First-principles data

HSE gives the (100) surface of Ba2CrO3F (space group P4/nmm) (7.9 Å film) a γ_surf of 0.80 J/m2.

mBEEF gives Ti₃VC₂N₂ (0 1 0) (space group C2/m) (4.5 Å thick layer) (remark: doubtful: it includes the strain energy of another functional's geometry) a γ_surf of 3.06 J/m2.

DFT-LDA predicts that the (110) surface of Ti5Rh4Pt (space group P4/mmm) (8.2 Å film) (remark: doubtful: it includes the strain energy of another functional's geometry) has a γ_surf of 2.51 J/m2.

r²SCAN predicts that SrMn₂F₆ (101̄1) (space group P3̄1m) (14.0 Å thick layer) has a γ_surf of 0.48 J/m2.

SevenNet-0 (machine-learned potential) gives Sc₃SeS₂ (0 0 1) (space group Immm) (22.2 Å thick layer) a γ_surf of 0.96 J/m2.

BEEF-vdW gives the (100) surface of Pd8SnSb2 (space group C2/m) (13.8 Å film) (remark: doubtful: it includes the strain energy of another functional's geometry) a γ_surf of 0.88 J/m2.

r²SCAN gives PdAgZn₂ (1 1 0) (space group P4/mmm) (4.0 Å thick layer) (remark: doubtful: it includes the strain energy of another functional's geometry) a γ_surf of 1.17 J/m2.

AM05 predicts that the (001) surface of BaAgF5 (space group P-1) (7.6 Å film) (remark: doubtful: it includes the strain energy of another functional's geometry) has a γ_surf of 0.15 J/m2.

PET-OMat-S (machine-learned potential) gives the (11-20) surface of BeCd2ZnS4 (space group R3m) (7.7 Å film) a γ_surf of 0.21 J/m2.

HISS predicts that Ta₂Rh₂In (1 0 1) (space group I4/mmm) (9.3 Å thick layer) (remark: doubtful: it includes the strain energy of another functional's geometry) has a γ_surf of 2.61 J/m2.

r²SCAN gives the (110) surface of Y5CuGa4 (space group P4/mmm) (9.8 Å film) a γ_surf of 1.07 J/m2.

GGA-PBEsol predicts that the (11-20) surface of Na2Li2SrP2 (space group R-3m) (11.1 Å film) has a γ_surf of 0.71 J/m2.